Computed values

titanium disilicide [Fddd, no. 70], antisite titanium on the silicon sublattice, with a the shortest axis and c the longest; r2SCAN + defect scattering theory (remark: not checked against measurements); Δρ_0,avg/c in the dilute limit 26.7 μΩ cm per at.%; specific residual resistivity along the a axis (dilute limit) 26.0 μΩ cm per at.%; b-axis residual resistivity per atomic percent in the dilute limit 28.9 μΩ cm per at.%; c-axis residual resistivity per atomic percent in the dilute limit 25.3 μΩ cm per at.%
gaseous SiHF3; PBE0-D3(BJ); static dipole moment 1.34 D; HOMO energy level -11.26 eV; calculated HOMO-LUMO gap 11.25 eV; ZPVE 47.0 kJ/mol; molar entropy in the standard state at 298 K 278 J/(mol K)
gaseous GaMe2Cl, name: chlorodimethylgallium; B2GP-PLYP-D3(BJ)//ωB97X-D3(BJ) (remark: not checked against measurements); IE_ad 9.36 eV; AEA 0.39 eV; vertical electron detachment energy of the anion 1.42 eV
bare bixbyite In2O3(111), reaction In(CH3COO)2* + CH3COOH(g) → In(CH3COO)3* + H* (on O) at a top In atom (originally bonded to 5 O), 1.78 nm² cell; rev-vdW-DF2//r2SCAN+rVV10 (remark: not checked against measurements; a state may be metastable); ΔE_rxn for the ligand-uptake step -1.44 eV
SiMe3(OEt) adsorbed on Ru(0001), with a quarter layer of O in hcp hollows (2×2), coverage 0.99 per nm², intact; r2SCAN+rVV10; total Bader charge summed over the adsorbate atoms, net of nuclear charge 0.06 e; adsorption-induced work function change -1.22 eV
amorphous HfO₂ surface at a coverage of 6.7 OH per nm², I atom (bonded to Hf, and to Hf of the surface) of intact adsorbed HfI4, coverage 0.84 per nm²; r2SCAN ΔSCF on r2SCAN+rVV10 geometries (remark: its lab check passed, but had no case like this; one small patch, and a learned potential made the glass); I 3d5/2 core ionization energy (relative to the vacuum level of the surface with no adsorbate, calibrated using one experimental peak) 623.56 eV
interstitial B in the coincidence interface between N-terminated WC-type TaN(0001) and Si-terminated CoSi₂(111), one solute atom per 0.86 nm², matched at 7:12 surface cells, rotated by 10.9°, TaN strained by -2.2% and -2.2%; DFT-PBEsol (remark: the same calculation in r2SCAN missed its lab check; an idealized interface, with no sites tried inside the TaN; a lower structure may exist; the clean interface may be only metastable; the conductor would break within itself first; the fracture surfaces are metastable); Rice-Wang strengthening energy per solute atom (positive = strengthening, negative = embrittling), solute remaining on the TaN surface -1.48 eV
amorphous InGaZnO4 (cooled at 270 K/ps), Zn atom (bonded to 5 O at 1.94 to 2.31 Å), defect-free, quenched sample 8; LAK on r2SCAN geometries (remark: such values missed their lab check; a learned potential made the glass; the sign means little, as η is near 1); ⁶⁷Zn NMR quadrupolar coupling parameter C_Q -19.3 MHz
2-atom Ti cluster on H-passivated Si(111) with one H per surface Si atom, lowest form found, including any reaction with the surface; HSE06+D3(BJ)//r2SCAN+rVV10 (remark: the same calculation in r2SCAN+rVV10 missed its lab check; it reacts with the surface, and a lower structure may well be missing; the program warned about an electronic state); energy gain per atom on clustering of isolated adatoms (positive if clustering is favourable) 1.08 eV
gas-phase reaction [GaH]2 → 2 GaH; a collision-limit estimate on PBE0-D3(BJ) (remark: not checked against measurements); common logarithm of an upper bound on the high-pressure-limit rate constant in s⁻¹ at 200 °C 1.6; common logarithm of an upper bound on the high-pressure-limit rate constant in s⁻¹ at 300 °C 4.0; common logarithm of an upper bound on the high-pressure-limit rate constant in s⁻¹ at 400 °C 5.7
α-cristobalite SiO₂(101) surface with 4.9 single silanol groups per nm², band of the rock of CH3 bonded to N (mixed with the antisymmetric deformation of CH3 bonded to N; the 2nd highest in wavenumber of 5 such; one mode per cell) at the reacting site after the step O-H* + SiMe2(NMe2)2 → O-SiMe(NMe2)2* + CH4, 1.6 nm² cell; DFT-PBEsol (remark: not checked against measurements; the product may have lower forms); IR band intensity per simulation cell (electric field along the surface normal) 0.5 km/mol
carbon-bridged OSG (SiCOH) with bridging CH₂:O = 1:3 (model Si₃₂C₁₆O₄₈H₃₂), reaction Si-O + HF → Si-F + H-O of one molecule with one Si-O bond, at one 1.63 Å bond picked as typical, with the attacked Si bonded to 4 O, and the leaving O to 2 Si at an angle of 128° to the bond; transition-state theory on r2SCAN+rVV10 (remark: not checked against measurements; the glass is a bond-switching model; no tunnelling or back reaction); log10(A/s⁻¹) at 900 °C (ZPE term included in A) 12.3
the gas-phase protolysis RhCp(CO)2 + HCOOH → Rh(HCOO)(CO)2 + CpH; ωB97M-V//ωB97X-D3(BJ); Eckart tunneling correction factor for the highest transition state at 100 °C 4.6; Eckart tunneling correction factor for the highest transition state at 200 °C 2.5; Eckart tunneling correction factor for the highest transition state at 300 °C 1.9; Eckart tunneling correction factor for the highest transition state at 400 °C 1.6
gaseous InMe2(StBu)⁺, doublet, cation of: (tert-butanethiolato)dimethylindium; ωB97X-D3(BJ); stockholder (Hirshfeld) charge on In 0.67 e; Hirshfeld charge on each CH3 ligand -0.06 e; Hirshfeld charge on the tert-butanethiolato ligand 0.45 e; Hirshfeld ρ_s(In) 0.02; spin population (Hirshfeld) of each Me ligand 0.01; Hirshfeld spin population on the tert-butanethiolato ligand 0.96
unsupported (100) nanosheet of 6 cation layers taken from the θ polymorph of Al₂O₃ (C2/m), indexed on a 11.8 × 2.9 × 5.6 Å cell, bare; r2SCAN+rVV10 (remark: not checked against measurements); longitudinal surface stress along the 2.90 Å edge of the surface cell (negative if compressive) 4.02 N/m; tension-positive surface stress at right angles to the cell's 2.90 Å side 2.00 N/m; magnitude of the shear component of the surface stress along the 2.90 Å axis 0.00 N/m
gas-phase reaction Y(OtBu)3 + H2O → Y(OH)(OtBu)2 + tBuOH; r2SCAN-D4//PBE0-D3(BJ) (remark: not checked against measurements); reaction enthalpy at 298 K 7.2 kJ/mol
the reaction AlH2Cl* → AlH2* + Cl* on Al-terminated θ-CuAl2(001); r2SCAN+rVV10//rev-vdW-DF2 (remark: this method puts whole depositions too far uphill); ΔE_r (each adsorbed species calculated separately) 0.18 eV
aqueous conversion of [Ru(C7H3NO4)(H2O)3]⁺ (distorted octahedral, doublet, ligand bound by 2 carboxyl O and 1 ring N) to [Ru(C7H4NO4)(OH)(H2O)3]⁺ (octahedral, doublet, ligand bound by 1 carboxyl O and 1 ring N, protonated at carboxyl O), balanced by liquid water; ligand, in any protonation state: dipicolinate; LC-ωPBE-D3(BJ)/SMD//B3LYP-D4 with no outer waters (remark: not checked against measurements); ΔG° at 25 °C 37.0 kJ/mol
reaction MoH(EtCp)* → MoH* + (EtCp)* on Mo(110); optB88-vdW//rev-vdW-DF2 (remark: the same calculation in rev-vdW-DF2 missed its lab check; the saddle has no imaginary mode on a rigid slab); activation energy from the adsorbed reactant 0.42 eV
H absorbed interstitially just beneath the RhAl(110) surface with Al/Rh termination, 1.3 H atoms/nm², most stable site up to 2.15 Å deep; rev-vdW-DF2; Δr_max (host atoms) 0.26 Å; host-lattice distortion energy E_dist 0.29 eV
reaction 15/16 Mo3Si(s) + SiH3Cl(g) → 9/16 Mo5Si3(s) + 1/4 SiCl4(g) + 3/2 H2(g); RPBE//rev-vdW-DF2 (remark: not checked against measurements); electronic contribution to the reaction energy -0.57 eV; free energy change of the reaction at 200 °C, 1 bar of each gas -0.91 eV; free energy change of the reaction at 300 °C, 1 bar of each gas -0.97 eV; free energy change of the reaction at 400 °C, 1 bar of each gas -1.04 eV
vanadium mononitride [P6̄m2, no. 187], interstitial tungsten atom; DFT-r2SCAN (remark: not checked against measurements; it pushes an atom of V off its site); dissolution energy of W, referenced to bulk W 10.79 eV
gas-phase reaction Ru(EtCp)2 + Si(NH2)4 → Ru(NHSi(NH2)3)(EtCp) + EtCpH, second reactant: a molecular model of an amino group; surface modeled: silicon nitride; EtCpH: 1-ethylcyclopentadiene; PBE0-D3(BJ)//ωB97X-D3(BJ) (remark: not checked against measurements; the saddle lies below the separated products; another of the model's groups binds in the highest saddle, which may lie too low); enthalpy of the singlet transition state relative to the separated reactants at 298 K 176.9 kJ/mol
amorphous InGaZnO_x (In/Ga/Zn molar ratio 3/1/1), Zn atom (neighbours O at 2.00, 2.03 and 2.04 Å; H at 1.70 Å; nearest metal Zn at 3.08 Å; 1.7 Å from the defect) at an O vacancy holding two H (charge 0; as two H on metals; the missing O was bonded to 1 In and 3 Zn; nearest metals Zn at 1.9 Å, Zn at 2.1 Å, In at 2.1 Å, Zn at 2.8 Å and Zn at 3.3 Å); LAK ΔSCF on r2SCAN geometries (remark: not checked against measurements; a learned potential made the glass); ΔBE(Zn 2p) relative to the Zn mean in the defect-free film 0.27 eV